Simulation summary

When interstitial H (charge +1; 1.5 Å into the amorphous SiO2 from the interface; nearest its centre are H at 0.0 Å, O at 1.0 Å and O at 2.0 Å) in a stack of all-amorphous Al₂O₃-on-SiO₂ stack is calculated with PBEsol on HSE06 geometries (remark: atoms' shifts narrowly missed their lab check; one small model of the interface; includes a wider rearrangement of the stack), the initial-state O 1s binding-energy shift caused by the defect (one atom 3.5 Å from the defect's centre, the lower in value of 2 sorts there) is 0.10 eV.
We ran transition-state theory on r2SCAN+rVV10 on the reaction O-H* + O-SnBr3* → (O)2SnBr2* + HBr (later ligand exchange; following O-H* + SnBr4 → O-SnBr3* + HBr; the grafted Sn is bonded to one O of the surface) on a-SiO₂ with 4.1 OH/nm² (1.45 nm² cell) (remark: this method missed its lab check on barriers; one patch of a glass that a learned potential made) and found that its log10 of the rate constant of crossing the barrier in s⁻¹ (100 °C) is -2.1, its log10 of the rate constant of crossing the barrier in s⁻¹ (200 °C) is 0.9, its log10 of the rate constant of crossing the barrier in s⁻¹ (300 °C) is 2.9 and its log10 of the rate constant of crossing the barrier in s⁻¹ (400 °C) is 4.3.
When the Si-Si pair (Si_B–Si_B) in cubic boron nitride (charge 0, atom: B with 4 N at 1.57 to 1.58 Å, 2.4 Å from the defect) is calculated with r2SCAN ΔSCF (remark: such values missed their lab check, which had only other elements), the core-level B 1s binding-energy shift (relative to the perfect crystal) is 0.19 eV, the initial-state part of the B 1s shift (relative to the perfect crystal) is 0.34 eV and the final-state (screening) part of the B 1s shift (relative to the perfect crystal) is -0.15 eV.
When a N substitutional on O (N_O) in anatase titania (I4₁/amd, no. 141) (net spin 1 μB at charge +4 and 2 μB at charge +3, in a metastable form at charge +4) is calculated with HISS (remark: it has rearranged away from the named sites; one charge is never the lowest (negative U); from an extrapolated curve; such values missed their lab check), the relaxation energy (charge +3, from the geometry of charge +4) is 4.49 eV.
We ran DFT-HSE06 on Pd on Al's site in wurtzite AlN (P63mc) (charge -1, spin 1, about Cs symmetry, nucleus: N with 4 Al at 1.90 to 1.91 Å, 3.04 Å from the atom with the most spin) and found that its principal ¹⁴N hyperfine value (smallest in size) is 3.36 MHz, its principal ¹⁴N hyperfine value (middle in size) is 3.50 MHz, its principal ¹⁴N hyperfine value (largest in size) is 5.86 MHz and its core-polarization part of the isotropic ¹⁴N hyperfine coupling is -0.69 MHz.
When Ge dangling bond with two Ge and one O back bonds near the Ge(001)/Al₂O₃ interface (0.9 Å into the Ge from interface 1, the upper (001) face of Ge against Al2O3, total charge 0, reaction: Ge• + HF → Ge-F + H) is calculated with HISS (remark: one path at one site in one model; not checked against measurements), the reaction energy from separated reactants to separated products is 0.85 eV.
We ran DFT-HSE06 on a Fe substitutional on Y (Fe_Y) in cubic yttria (charge +1, spin 2, on the Y site with 6 O at a mean 2.28 Å, about Ci symmetry, nucleus: Fe with 6 O at 1.94 to 2.26 Å, part of the defect and with the most spin) (remark: transition-metal guests' couplings missed their lab check; the orbital term is left out, and may be large) and found that its principal ⁵⁷Fe hyperfine value (smallest in size) is -7.31 MHz, its principal ⁵⁷Fe hyperfine value (middle in size) is -15.4 MHz, its principal ⁵⁷Fe hyperfine value (largest in size) is -15.5 MHz and its core-polarization part of the isotropic ⁵⁷Fe hyperfine coupling is -32.7 MHz.
We ran DLPNO-CCSD(T)/CBS//B3LYP-D4 plus ωB97M-V/SMD solvation on aqueous H₂O₂/F⁻ oxidation of the Si-H bond, with Si(SiH₃)₂(OH)-H as a cluster model of silicon (3 further explicit waters, etchant at 1 mol/L, its parts already together, multistep oxidation) (remark: this method missed its lab check; in ωB97M-V/SMD it lies below a neighboring minimum, so is no barrier from that side) and found that its Gibbs energy of the first transition state relative to the separated reactants (Si-O forms and H transfer, 25 °C) is 46.4 kJ/mol.